## grain boundary diffusion of Nb along the Σ5 (210)[001] symmetric tilt grain boundary in fcc Ir
r2SCAN results
remark: this method missed its lab check
migration barrier of the Nb_Ir–V_Ir complex in the [001] direction: 1.91 eV
barrier to niobium migration by an interstitial or interstitialcy mechanism along [001]: 1.97 eV
barrier to niobium migration by an interstitial or interstitialcy mechanism along [1-20]: 2.34 eV